With r²SCAN+U+rVV10, we obtain for monoclinic MoC₃OS₂Cl₇ (space group Pc) an electron effective mass me* at 20° from a of 3.4 m0, an electron effective mass at 20° from c* of 5.5 m0 and a b-axis electron effective mass of 18 m0. Calculations on rhombohedral Zn₂TiWO₆ (space group R3) with r²SCAN+U yield an in-plane (ab) electron effective mass of 2.0 m0 and an electron m* (∥ c) of 2.6 m0. With r²SCAN, we obtain for trigonal Tl₃Zn₂SnF₉ (space group P3̄m1) an in-plane (ab) electron effective mass of 1.1 m0 and an electron m* (∥ c) of 0.90 m0. With r²SCAN+rVV10, we obtain for monoclinic AgIn₂Te₃At (space group Cm) a b-axis electron effective mass of 0.15 m0, an electron effective mass at 16° from the c axis of 0.18 m0 and an electron effective mass m* along a direction tilted 16° from the reciprocal axis a* of 0.24 m0. Calculations on monoclinic Ag₂CdGeTe₂Se₂ (space group C2) with r²SCAN+rVV10 yield an electron effective mass at 12° from c* of 0.083 m0, a b-axis electron effective mass of 0.084 m0 and an electron effective mass me* at 12° from a of 0.10 m0. Calculations on orthorhombic SrAu₂(SO₄)₄ (space group Fddd) with r²SCAN yield a conduction-band effective mass along a of 5.0 m0 and a b-axis electron effective mass of 8.9 m0. Calculations on triclinic C₁₈H₃₀N₈NiO₁₀ (space group P1̄) with r²SCAN+rVV10 yield an electron effective mass me* at 4° from a of 1.5 m0 and an effective mass of electrons at an angle of 17° to [011] of 27 m0. Calculations on tetragonal PuNBr (space group P4/nmm) with r²SCAN+rVV10 yield an in-plane (ab) electron effective mass of 2.4 m0. Calculations on orthorhombic La₂MnN₃ (space group Immm) with r²SCAN yield an electron m* (∥ c) of 0.63 m0, a conduction-band effective mass along a of 0.76 m0 and a b-axis electron effective mass of 3.3 m0. Calculations on K3Tl5Br8 (space group R-3m) with r²SCAN+rVV10 yield an in-plane (ab) electron effective mass of 0.50 m0 and an electron m* (∥ c) of 0.54 m0. Calculations on Rb2ZrSeS2 (space group Cmcm) with r²SCAN+rVV10 yield an electron m* (∥ c) of 0.32 m0, a conduction-band effective mass along a of 2.6 m0 and a b-axis electron effective mass of 6.5 m0. With r²SCAN+rVV10, we obtain for monoclinic C₁₀H₁₀Cl₂N₂O₈ (space group P2₁/c) an electron effective mass me* at 10° from a of 2.2 m0, a b-axis electron effective mass of 8.5 m0 and an electron effective mass at 10° from c* of 11 m0. With r²SCAN, we obtain for monoclinic Ca₄NdO(BO₃)₃ (space group Cm) an electron m* (∥ c) of 0.53 m0, a b-axis electron effective mass of 1.2 m0 and an effective electron mass along a* of 4.1 m0. With r²SCAN, we obtain for Ca4Cu3Zn2As5 (space group P63/mmc) an in-plane (ab) electron effective mass of 0.13 m0 and an electron m* (∥ c) of 22 m0. With r²SCAN, we obtain for monoclinic Tb(IO₃)₃ (space group P2₁/c) an electron effective mass me* at 5° from a of 1.3 m0, a b-axis electron effective mass of 2.7 m0 and an electron effective mass at 5° from c* of 6.6 m0. Calculations on monoclinic Na₃LaPu₂Te₆ (space group C2/m) with r²SCAN+rVV10 yield an electron effective mass me* at 6° from a of 7.8 m0, a b-axis electron effective mass of 10 m0 and an electron effective mass at 6° from c* of 30 m0. Calculations on MnGaMoO6 (space group P42nm) with r²SCAN+U yield an in-plane (ab) electron effective mass of 2.4 m0 and an electron m* (∥ c) of 4.3 m0. With r²SCAN, we obtain for triclinic Ba₅Pu₂O₁₂ (space group P1̄) an effective electron mass at 14° to the b* axis of 37 m0 and an electron effective mass me* at 13° from a of 45 m0. With r²SCAN, we obtain for trigonal LaAg(SeO₄)₂ (space group P3̄m1) an in-plane (ab) electron effective mass of 0.51 m0 and an electron m* (∥ c) of 0.70 m0. With r²SCAN, we obtain for Bi2MgTiO6 (space group R3) an in-plane (ab) electron effective mass of 1.8 m0 and an electron m* (∥ c) of 0.86 m0. With r²SCAN+U, we obtain for monoclinic Sr₂NiRhO₅ (space group Cc) a conduction-band effective mass along a of 1.1 m0 and a b-axis electron effective mass of 6.0 m0. With r²SCAN+rVV10, we obtain for CsDyS2 (space group R-3m) an in-plane (ab) electron effective mass of 0.43 m0 and an electron m* (∥ c) of 0.56 m0. With r²SCAN+rVV10, we obtain for orthorhombic RbNaTiS₃ (space group Cmcm) an electron m* (∥ c) of 0.45 m0, a conduction-band effective mass along a of 0.96 m0 and a b-axis electron effective mass of 10 m0. Calculations on Cd2PaPuO8 (space group Cmmm) with r²SCAN yield an electron m* (∥ c) of 17 m0, a conduction-band effective mass along a of 32 m0 and a b-axis electron effective mass of 34 m0. Calculations on Li2NpTe3 (space group C2/m) with r²SCAN+rVV10 yield an electron effective mass at 17° from c* of 4.7 m0, an electron effective mass me* at 17° from a of 5.9 m0 and a b-axis electron effective mass of 9.1 m0. Calculations on monoclinic Al₂V₂O₇ (space group C2/c) with r²SCAN+U yield a b-axis electron effective mass of 5.2 m0, an electron effective mass at 9° from c* of 10 m0 and an electron effective mass me* at 9° from a of 34 m0. Calculations on monoclinic Na₂Ni₃F₈ (space group C2/m) with r²SCAN+U yield a b-axis electron effective mass of 13 m0 and an electron m* (∥ c) of 13 m0. Calculations on rhombohedral ThPuO₄ (space group R3̄m) with r²SCAN yield an in-plane (ab) electron effective mass of 5.3 m0. With r²SCAN+rVV10, we obtain for trigonal RbSnAs (space group P3m1) an in-plane (ab) electron effective mass of 0.12 m0 and an electron m* (∥ c) of 0.14 m0. With r²SCAN, we obtain for orthorhombic LiLa₄CuO₈ (space group Cmmm) an electron m* (∥ c) of 1.9 m0 and a conduction-band effective mass along a of 2.1 m0. With r²SCAN+rVV10, we obtain for Cs3HoEr2S6 (space group C2/m) a conduction-band effective mass along a of 0.43 m0, a b-axis electron effective mass of 0.43 m0 and a conduction-band effective mass normal to the (001) plane of 0.55 m0. Calculations on triclinic Cd₂(PO₄)(OH) (space group P1̄) with r²SCAN yield an electron effective mass at 22° from the c axis of 0.46 m0 and a conduction-band effective mass normal to that direction of 0.41 m0.